First-principles data

| formula | case | method | remark | result |
|---|---|---|---|---|
| reaction AlH(CH3)2* → AlH(CH3)* + CH3* on Al/Ni-terminated NiAl(110) precovered with 2.4 dmap per nm² | 1.64 nm² cell, dmap: 1-dimethylamino-2-propoxide | RPBE//rev-vdW-DF2 | the layer rearranges into a higher form than its reference, and a lower one may exist; an adsorbed state may be short-lived; the layer has a lower arrangement that the search missed | forward activation barrier from the adsorbed reactant 0.22 eV |
| surface step SiH$_{3}$N(CH$_{3}$)$_{2}$* → N(CH$_{3}$)$_{2}$* + SiH$_{3}$* on Si-terminated tetragonal MoSi$_{2}$(112) with a preadsorbed I coverage of 5.6 nm⁻² | in-plane cell area 1.24 nm² | optB88-vdW//rev-vdW-DF2 | the same calculation in rev-vdW-DF2 missed its lab check on clean surfaces' barriers; the surface itself rearranges; the layer rearranges into a higher form than its reference, and a lower one may exist; the search may have missed a lower arrangement of the layer | forward activation barrier from the adsorbed reactant 1.38 eV; apparent activation energy relative to the gas-phase reactant 0.98 eV; ΔE$_{TS}$ relative to the clean surface (gas-phase reference for both) 1.81 eV |
| the reaction Ru(cymene)(chd)* → Ru(cyclo[CH2CHCHCHCHCH])(cymene)* + H* on Ru(10-15) | chd: 1,3-cyclohexadiene, cymene: p-cymene | optB88-vdW//rev-vdW-DF2 | the same calculation in rev-vdW-DF2 missed its lab check; an adsorbate's ring lies on the surface, and has nearly left its metal | forward activation barrier from the adsorbed reactant 0.15 eV |
| Ir(cyclo[C(CHCH$_{3}$)CHCHCHCH])* ⟶ Ir* + cyclo[C(CHCH$_{3}$)CHCHCHCH]* over iridium(111) with a preadsorbed N density of 3.9 nm⁻² | in-plane cell area 1.03 nm² | rev-vdW-DF2 | this method missed its lab check on clean surfaces' barriers; DFT didn't follow the whole path | forward activation barrier from the adsorbed reactant 2.37 eV; E$_{a}$,rev (from separately adsorbed products) 2.01 eV; ΔE$_{TS}$ relative to the clean surface (gas-phase reference for both) 1.72 eV |
| H-elimination step cyclo[CCH$_{2}$CHCHCCHCHCH]* → cyclo[CCHCHCHCCHCHCH]* + H* on an Rh(100) slab | - | r2SCAN+rVV10//rev-vdW-DF2 | the same calculation in rev-vdW-DF2 missed its lab check | forward activation barrier from the adsorbed reactant 0.50 eV |
| the reaction chd* → cyclo[CH2CHCHCHCHCH]* + H* on Mo(110) precovered with 2.7 CH2CHCH2 per nm² | 1.12 nm² cell, chd: 1,3-cyclohexadiene | RPBE//rev-vdW-DF2 | the layer rearranges into a higher form than its reference, and a lower one may exist; the reactant is unbound in this method, so this means little | forward activation barrier from the adsorbed reactant 0.29 eV |
| the reaction Cu(acac)2* → Cu(acac)* + acac* on Al-terminated θ-CuAl2(001) precovered with 5.5 C2H5 per nm² | 1.83 nm² cell, acac: acetylacetonate | optB88-vdW//rev-vdW-DF2 | the same calculation in rev-vdW-DF2 missed its lab check on clean surfaces' barriers; the surface itself rearranges; the layer rearranges into a higher form than its reference, and a lower one may exist; an adsorbed state may be short-lived; it may split as it lands | forward activation barrier from the adsorbed reactant 0.00 eV |